Calculated properties

Q: What does r2SCAN give for Na2SrGeO4 (I-42m)?
A: The volumetric mass density is 4.09 g cm⁻³ and the cohesive energy E$_c$ is 4.61 eV atom⁻¹.

Q: What does r2SCAN give for BaNbO$_6$RbZr (F$\bar{4}$3m, cubic)?
A: The total magnetic moment per atom is 0.00 μ_B/atom.

Task: estimate the r2SCAN+rVV10 result for In2TaSe2 (R3m).
Answer: total magnetic moment per atom 0.00 μ_B/atom

Task: estimate the r2SCAN+U+rVV10 result for Cl$_4$HgMn (R$\bar{3}$m, rhombohedral).
Answer: volumetric mass density 4.55 g cm⁻³ and signed distance to the hull of all other phases (positive above) 22 meV atom⁻¹

Q: What does HSE06+D3 give for AlSiAs (Pnma)?
A: The volume is 21.5 Å³/atom.

Task: estimate the PBE result for Ca2Cu2I (P-6m2).
Answer: volume 26.4 Å³/atom

Task: estimate the r2SCAN, for the best-conducting or the mean polarisation result for BaPtSi (P6$_3$/mmc, hexagonal).
Answer: energy of the lowest-lying plasmon mode for the most conducting or the mean polarization 11.56 eV

Q: What does r2SCAN give for Li5BCH2 (P-6m2)?
A: The r2SCAN resistivity of a square wire of width 8 nm at 300 K is 24.3 μΩ·cm.

Q: What does r2SCAN give for simple cubic As?
A: The total magnetic moment per atom is 0.00 μ_B/atom.

Task: estimate the PBEsol, at 300 K with vibrations result for ScTcY$_2$ (Pnma, orthorhombic).
Answer: vibrationally corrected PBEsol equilibrium volume at 300 K 24.46 Å³/atom

Q: What does r2SCAN give for K$_2$MgPb$_6$ (P$\bar{3}$m1, trigonal)?
A: The formation enthalpy is -0.21 eV atom⁻¹.

Q: What does HSE06 give for ZnInPS (Pmn21)?
A: The formation enthalpy is -0.61 eV atom⁻¹.